Simulation summary

Q: What does HSE06 give for trigonal SnPb₃CGe₃ in P3m1, No. 156?
A: The lowest ω_opt(Γ) (< 0 if imaginary) is 25.40 cm-1.

Q: What does r2SCAN give for rhombohedral Pb₃HgS₂Se₂ in R3m, No. 160?
A: The lowest ω_opt(Γ) (< 0 if imaginary) is 22.66 cm-1.

Q: What does rVV10 give for monoclinic GeSSe in P2₁/m, No. 11?
A: The lowest ω_opt(Γ) (< 0 if imaginary) is 77.54 cm-1.

Q: What does PBEsol give for tetragonal TiGeO₄ in I4̄m2, No. 119 ((110) in-plane biaxial strain of -1.2%)?
A: The lowest ω_opt(Γ) (< 0 if imaginary) is 183.1 cm-1, the one-third of the trace of the high-frequency dielectric tensor is 5.323 and the static refractive index n(0) averaged over directions is 2.307.